Computed values

Q: What does ωB97X-D3(BJ) give for the gas-phase reaction MoH2Cp2 + TiCl$_{4}$ → MoHCp2Cl + TiHCl$_{3}$?
A: The r(Mo–H) of the reacting bond in the first reactant is 1.67 Å, the Mayer bond order (MBO) of the reactive Mo–H bond in the first reactant is 0.84, the Mo partial charge in the first reactant (Hirshfeld scheme) is 0.35 e, the reacting Ti-Cl bond distance in reactant 2 is 2.16 Å, the second-reactant Mayer bond order for the Ti–Cl bond that undergoes reaction is 1.20 and the Hirshfeld charge on Ti in the second reactant is 0.42 e.

Q: What does ωB97X-D3(BJ) give for the gas-phase protolysis MoH2(EtCp)2 + N2H4 → MoH(NH2NH)(EtCp)2 + H2?
A: The r(Mo–H) of the reacting bond in the first reactant is 1.67 Å, the Mayer bond order (MBO) of the reactive Mo–H bond in the first reactant is 0.84, the Mo partial charge in the first reactant (Hirshfeld scheme) is 0.35 e, the reacting H-N bond distance in reactant 2 is 1.02 Å and the second-reactant Mayer bond order for the H–N bond that undergoes reaction is 0.99.

Task: estimate the ωB97X-D3(BJ) result for the gas-phase protolysis MoH2(EtCp)2 + HI → MoH(EtCp)2I + H2.
Answer: r(Mo–H) of the reacting bond in the first reactant 1.67 Å, Mayer bond order (MBO) of the reactive Mo–H bond in the first reactant 0.84, Mo partial charge in the first reactant (Hirshfeld scheme) 0.35 e, reacting H-I bond distance in reactant 2 1.61 Å and second-reactant Mayer bond order for the H–I bond that undergoes reaction 0.99